Hf4C2BiAs (P-6m2, #187) was studied in DFT-r2SCAN, where its volume-normalised absorption cross-section of a small spherical particle in water over 400–700 nm equals 20 μm²/μm³ and its volume-normalised absorption cross-section of a small spherical particle in water over 700–1350 nm equals 4.9 μm²/μm³.
GaCaSi (P-6m2, #187) was studied in DFT-r2SCAN, where its density of states at the Fermi level equals 0.29 per eV per atom.
Within DFT-r2SCAN, TaNbFe2Sb2 (Pm) is found to have an electron effective mass m* of 0.38 m₀.
Pd9CrNb2 (P4/mmm, #123) was studied in DFT-r2SCAN, where its Nb atomic magnetic moment μ(Nb) equals 0.11 Bohr magnetons and its Cr atomic magnetic moment μ(Cr) equals 3.68 Bohr magnetons.
Within DFT-r2SCAN, Ga3NbTi5 (P63/mcm, #193) is found to have an incompressibility of 132 GPa.
Within DFT-HSE06, PdCaF6 (R-3, #148) is found to have a calculated bandgap energy of 4.51 eV.
Within DFT-r2SCAN, YRuAl (Pnma) is found to have a worst-axis resistivity scaling figure of merit ρ_0 × λ of 22.2 ×10⁻¹⁶ Ω m².
Within DFT-r2SCAN, Cr5Se6 (P-31c, #163) is found to have a N_3d(E_F) of Cr in states/(eV·Cr atom) of 0.50 and a N_4p(E_F) of Se in states/(eV·Se atom) of 0.18.